According to GGA-PBEsol, the band of the Hf-N stretch of N bonded to two C and Hf (mixed with the rock of CH3 bonded to C; the higher in wavenumber of 2 such; one mode per cell) at the reacting site before the step O-H* + (O)2Hf(NEtMe)2* → (O)3Hf(NEtMe)* + HNEtMe (earlier: Hf(NEtMe)4 binds at O-H and loses NEtMe as HNEtMe, then the grafted group loses NEtMe as HNEtMe to another O-H) on OH-terminated amorphous SiO₂ (4.1 OH nm⁻²) (A_cell = 1.5 nm²) (remark: one small patch, and a learned potential made the glass) has a mean bond distance of the stretching bonds of 1.982 angstrom.